Computed values

Ba2ZnSi3 (Fmmm), neutral Ba vacancy (VBa) (next to 8 Si and 4 Zn), 24-atom cell, from the pure elements / PBEsol / formation energy 2.6 eV
Mg5Rh4Pt (P4/mmm) / r²SCAN / theoretical band gap 0.0 eV
CoCu3 (C2/m), (010) facet, 3.7 Å film / r²SCAN / surface energy 2.0 J/m²
TaVO5 (Pnma), Ru-for-vanadium substitution (Ru_{V}), 1 in 4 / GW (G₀W₀@r2SCAN) / theoretical gap between filled and empty levels 1.097 eV
RbErO2 (R-3m), (11-20) facet, 3.4 Å film / MACE-MPA-0+D3(BJ) (machine-learned potential) / surface energy 0.9 J/m²
SrHfIr2Al (I-4m2), neutral Sr vacancy, 25-atom cell / GAM / density of states within about 0.4 eV of the Fermi level 0.520 states/eV per atom
Ru2NiCuAl4 (I4mm), (100) surface, 6.0 Å film / SevenNet-0 (machine-learned potential) / surface energy 1.5 J/m²
Zr6PdBi2 (P31m), neutral Zr vacancy (13-fold site), 27-atom cell / r²SCAN / density of states within about 0.4 eV of the Fermi level 0.839 states/eV per atom
HfWSi (Pnma), Ti-for-Hf substitution (TiHf), 1 in 8 / optB88-vdW / density of states within about 0.4 eV of the Fermi level 0.408 states/eV per atom
NaMgIrH6 (F-43m), Sn-for-Ir substitution (SnIr), 1 in 4 / r²SCAN / mean distance from the doped site to its 6 nearest neighbours 1.900 Å / change in volume per atom 9.326 %
ordered Mg0.5Zn0.25Cd0.25S (Cm) / PBEsol / hole mass (harmonic mean over directions) 0.544 m_e / shear modulus (Hill average) 20.57 GPa / Young's modulus (Hill average) 55.66 GPa / highest zone-centre vibration of the computed cell 356.6 cm⁻¹ / energy of mixing from MgZnS2 and MgCdS2 in the P1 structure 7.111 meV/atom / Poisson's ratio (Hill average) 0.353
YMn2Si2 (I4/mmm), (100) facet, 3.8 Å film / PBEsol+SOC / net magnetic moment 1.1 μB per atom